First-principles data

LaNa3S3 (R-3) by PBEsol => ΔE_f -1.46 eV/atom
Ba2Zr2S5 (P4/mmm, no. 123) by HSE12s => computed bandgap 0.00 eV
pyrite-type PbO2 by vdW-DF3-opt1 => K_0 152 GPa [observed: PbO2 (P42/mnm): bulk modulus 170 GPa]
Hf8W (I4/mmm, no. 139) by PBEsol => density of states within about 0.2 eV of the Fermi energy 1.526 states/eV per atom
HfNb2In (P4/mmm) by r2SCAN+SOC => density of states within about 0.2 eV of the Fermi energy 0.901 states/eV per atom
SiF4 (C2/c), +1% biaxial strain in the (001) plane by HSE06+D3 => a 9.094 Å, lattice parameter b 4.469 Å, c 8.439 Å, crystallographic density D_x 2.263 g/cc, mean distance to the closest neighbouring atom 1.564 Å, shortest F–neighbor distance in the first coordination shell 1.564 Å [observed: unstrained SiF4 (phase not stated): density 2.133 g/cm³ (90 K)]
Cr6IrRh (Pm-3, no. 200), -1% biaxial strain in the (001) plane by r2SCAN => average volume per atom 12.0 Å3/atom
Ti3Te4 (R-3, no. 148) by PET-OMat-S (machine-learned potential) (remark: without LO-TO splitting) => top zone-centre optical mode 264 cm-1
ScHf3C2Se2 (P3m1, no. 156) by r2SCAN => crystallographic density D_x 9.946 g/cc, mean distance to the closest neighbouring atom 2.418 Å, a 3.440 Å, c 12.42 Å, average of the 6 shortest interatomic distances from the Se site 2.762 Å
CoNi5Te8 (F-43m, no. 216) by r2SCAN => crystallographic density D_x 7.601 g/cc, mean distance to the closest neighbouring atom 2.475 Å, a 10.63 Å, average of the 4 shortest interatomic distances from the Te site 2.545 Å
HfPtO4 (C2/m, no. 12) by MS-PBEl (remark: doubtful) => electron effective mass 3.65 m0
Ti3Te2Se (R32) by HSE06 => ΔE_f -0.86 eV/atom
Ta2Si3 (C2/m, no. 12), on the lattice of Ta2Al3 by PBEsol => density of states within about 0.2 eV of the Fermi energy 0.350 states/eV per atom
GaBP2 (P-4m2) by optB88-vdW => electron effective mass 0.26 m0
Pb4SnS2Se3 (R-3m, no. 166) by r2SCAN => ΔE_f -0.63 eV/atom
CdHg2ZnTe4 (I-4, no. 82) by Stillinger-Weber (force field) => average volume per atom 32.4 Å3/atom